Calculated properties

[MACE-MPA-0 (machine-learned potential)] Bi4Ca4O8IBr3 (Cm): volume = 21.3 Å^3/atom
[BLYP] CrW2Te4Se2 (P3m1) (remark: doubtful: it includes the strain energy of another functional's geometry): formation enthalpy = -0.06 eV/atom